Computed values

crystal	symmetry	system	functional	Bader charge of Ge (mean over 3 atoms 3.0 Å from the defect's centre) [e]	Bader charge of Ge (mean over 3 atoms 3.1 Å from the defect's centre) [e]	Bader charge of Ge (mean over 4 atoms 4.1 Å from the defect's centre) [e]	Bader charge of Ge (mean over 5 atoms 4.2 Å from the defect's centre) [e]
diamond-cubic Ge	Fd-3m	Ga on Ge's site next to Si on Ge's site, at the measured lattice, charge -1	r2SCAN	-0.11	-0.09	-0.01	-0.01